We ran PET-OMat-S (machine-learned potential) on a neutral Sn vacancy in SnGe3 [R3m] (28-atom cell, Sn-rich) and found that its formation energy E_f is 1.99 eV.
We ran DFT (PBE) on a Hf substitutional on Sc (site 2 of 2) in YSc2AlN4 [P2/m, #10] (sublattice concentration 1/8) (remark: doubtful: the cells may differ in a second way, such as a distortion that only some of them made, so their differences needn't come from the stated change) and found that its cell parameter a is 5.599 Å, its unit-cell edge length b is 3.191 Å, its unit-cell edge length c is 5.661 Å and its ΔV_atom/V_atom is 0.522 %.
We ran DFT (PBEsol) on a Co substitutional on Cr in CuCr2S4 [I41/amd, #141] (sublattice concentration 1/8) and found that its cell parameter a is 6.814 Å, its unit-cell edge length c is 9.624 Å, its mean dopant-site bond length (CN = 6) is 2.263 Å and its ΔV_atom/V_atom is -1.496 %.
When TaNbAsP [Pc, #7] is calculated with r2SCAN meta-GGA, the formation energy is -0.87 eV/atom.
When WSi2 [Fmmm] is calculated with DFT (PBEsol), the density of states within about 0.4 eV of the Fermi energy is 0.129 states/eV per atom, the unscreened plasma energy averaged over polarisation directions is 2.793 eV and the product of resistivity and electron mean free path, averaged over directions is 46.63 10⁻¹⁶ Ω m². In the lab, WSi2 (I4/mmm) shows a plasma energy of 1.8 eV (along c, optical).
We ran DFT-LDA on the (010) surface of TiVO4 [Cmmm] (12.9 Å film) and found that its magnetic moment per atom is 0.17 μB/atom.
When Al3As2P [Cc, #9] is calculated with PET-OMat-S (machine-learned potential), the cell volume per atom is 22.6 Å3/atom.
We ran HSE06@PBE on ordered Hg0.2Zn0.8Te [I-4, #82] and found that its theoretical width of the largest electronic gap close to EF is 1.763 eV and its theoretical E_LUMO − E_HOMO is 1.763 eV.
We ran DFT-LDA on the (100) surface of AgCuAs2S2 [Pmn21] (3.9 Å film) and found that its EA is 4.92 eV.
We ran DFT (PBEsol) on ordered Al0.5Ga0.5N (11-20) [P3m1, #156] (7.9 Å slab) and found that its IP is 5.75 eV.
When HgIn2Te4 [I-42m] is calculated with r2SCAN meta-GGA, the formation energy is -0.41 eV/atom.
When a freestanding sheet of ordered WS1.5Se0.5 [Cm, #8] (3-layer-thick film) is calculated with HSE06@PBE, the theoretical minimum vertical band gap is 1.428 eV.